| Compound | Symmetry | System | Method | Result |
|---|---|---|---|---|
| In<sub>3</sub>Al<sub>2</sub>AsSb<sub>4</sub> | R3m | +2% (10-10) biaxial strain | DFT-PBEsol | energy relative to the unstrained cell 6.554 meV/atom; mean in-plane stress, positive in tension 1.691 GPa |
| CaCu2SiS4 | I-42m | +1.6% uniaxial strain along [100] | r2SCAN+D3(BJ) | energy relative to the unstrained cell 0.662 meV/atom; uniaxial stress, positive in tension 0.703 GPa |
| zinc-blende beryllium monosulfide | - | (110) in-plane biaxial strain of +1.5%, no out-of-plane cell relaxation | DFT-r2SCAN | energy relative to the unstrained cell 4.668 meV/atom; mean in-plane stress, positive in tension 3.482 GPa |
| SiC | P-6m2 | -1% uniaxial strain along [11-20] | r2SCAN+rVV10 | energy relative to the unstrained cell 2.187 meV/atom; uniaxial stress, positive in tension -4.992 GPa |
| Ga<sub>5</sub>P<sub>2</sub>As<sub>2</sub>Sb | R3m | -0.5% (10-10) biaxial strain | DFT-r2SCAN | energy relative to the unstrained cell 0.552 meV/atom; mean in-plane stress, positive in tension -0.792 GPa |
| β-cristobalite SiO2 | I-42d | +2% uniaxial strain along [110], other dimensions held | DFT-PBEsol | energy relative to the unstrained cell 0.660 meV/atom; uniaxial stress, positive in tension 0.998 GPa |
| Co2SbAsS2 | P21 | +3% uniaxial strain along [001], other dimensions held | DFT-r2SCAN | energy relative to the unstrained cell 12.21 meV/atom; uniaxial stress, positive in tension 8.080 GPa |
| L12 TiPd<sub>3</sub> | - | +3% strain along [111], no Poisson relaxation | DFT-PBEsol | energy relative to the unstrained cell 14.13 meV/atom; uniaxial stress, positive in tension 9.999 GPa |